Gd2O2BrCl (space group P4mm) / r2SCAN+rVV10 shifted to the HSE06 gap / n_o(589 nm) 2.04 / c-axis refractive index at 589 nm 1.99
triclinic V₉S₈ (space group P1) / r2SCAN shifted to the HSE06 gap / n(589 nm) at 9° from c 3.82 / refractive index at 589 nm in a direction 31° from the a axis 3.81 / index of refraction at 589 nm along a principal axis tilted 40° from b 3.90
trigonal MgTlCsBr₆ (space group P312) / r2SCAN+rVV10 shifted to the HSE06 gap / n_o(589 nm) 2.00 / c-axis refractive index at 589 nm 1.90
rhombohedral Ti₂SnP₃O₁₂ (space group R3̄c) / r2SCAN+U shifted to the HSE06 gap / n_o(589 nm) 1.96 / c-axis refractive index at 589 nm 1.73
HfP2S6 (space group P42/m) / r2SCAN shifted to the HSE06 gap / n_o(589 nm) 2.48 / c-axis refractive index at 589 nm 2.72
rhombohedral BiRbSeS (space group R3m) / r2SCAN shifted to the HSE06 gap+SOC / n_o(589 nm) 4.14 / c-axis refractive index at 589 nm 3.22
Ba6Sn2N (space group P21/c) / r2SCAN shifted to the HSE06 gap / refractive index at 589 nm in a direction 5° from the a axis 2.94 / index of refraction at 589 nm almost perpendicular to the ab-plane 2.96 / RI at 589 nm (along b) 2.81
α-disodium disulfide / r2SCAN shifted to the HSE06 gap / n_o(589 nm) 1.79 / c-axis refractive index at 589 nm 2.26
orthorhombic Cu₃Ba₂NaO₆ (space group Fmmm) / r2SCAN shifted to the HSE06 gap / refractive index n along [100] at λ = 589 nm 2.22 / RI at 589 nm (along b) 2.48 / c-axis refractive index at 589 nm 2.39
Bi4ZnO9 (space group P2/c) / r2SCAN shifted to the HSE06 gap / refractive index at 589 nm in a direction 8° from the a axis 2.54 / RI at 589 nm (along b) 2.65 / index of refraction at 589 nm almost perpendicular to the ab-plane 2.71
triclinic Ti₄La₂LiNaO₁₂ (space group P1) / r2SCAN shifted to the HSE06 gap / index of refraction at 589 nm along a principal axis tilted 48° from b 2.24 / n(589 nm) at 27° from c 2.28 / index of refraction at 589 nm along a principal axis tilted 45° from b 2.32
monoclinic GaIn₂F₅ (space group C2/c) / r2SCAN+rVV10 shifted to the HSE06 gap / index of refraction for 589 nm light polarized perpendicular to the bc-plane 1.98 / RI at 589 nm (along b) 2.07 / c-axis refractive index at 589 nm 2.29